{"formula": "SnZnGe₂O₆", "sg": "R3, #146", "xc": "r2SCAN+rVV10", "atomic volume [Å³/atom]": 13.6}
{"formula": "PbCdSe₂", "sg": "Pmc2₁, #26", "xc": "DFT (r2SCAN)", "atomic volume [Å³/atom]": 33.1}
{"formula": "Fe₅Ga₂Si", "sg": "I4/mmm, #139", "case": "biaxial ε∥ = +1.5%, (001) plane", "xc": "SevenNet-0 (machine-learned potential)", "atomic volume [Å³/atom]": 11.8}
{"formula": "AuCoS₂", "sg": "P2/c, #13", "xc": "r2SCAN50", "atomic volume [Å³/atom]": 16.6}
{"formula": "Zr₂IrRu₃", "sg": "R3̄m, #166", "case": "biaxial ε∥ = -0.75%, (0001) plane", "xc": "DFT (PBEsol)", "atomic volume [Å³/atom]": 16.0}
{"formula": "Ga₅PSb₄", "sg": "I4̄, #82", "case": "at 3 GPa", "xc": "PET-OMAD-S (machine-learned potential)", "atomic volume [Å³/atom]": 25.2}
{"formula": "cubic perovskite KMgCl₃", "xc": "DFT (r2SCAN)", "atomic volume [Å³/atom]": 24.5}
{"formula": "Nb6ON5", "sg": "I4/mmm", "xc": "DFT (r2SCAN)", "atomic volume [Å³/atom]": 12.7}